## hexagonal CoBC in P6̄m2, #187
PBE results
volumetric mass density: 5.819 g/cm3
average nearest-neighbour interatomic distance: 1.851 Å
unit cell dimension a: 2.734 Å
lattice parameter c: 3.603 Å
mean bond length between the Co site and its 12 nearest neighbours: 2.395 Å